LAK on r²SCAN geometries gives an O atom (bonded to 1 In and 3 Zn; 3.48 Å from the defect) at an O vacancy (charge 0; the missing O was bonded to 1 In and 2 Zn; nearest metals Zn at 1.4 Å, In at 1.7 Å, Zn at 1.8 Å, In at 3.2 Å and Zn at 3.5 Å) in a-InGaZnO4 (cooling rate 270 K/ps) (remark: such values missed their lab check; a learned potential made the glass; the structure isn't a minimum in HSE06) a ¹⁷O C_Q of 3.04 MHz.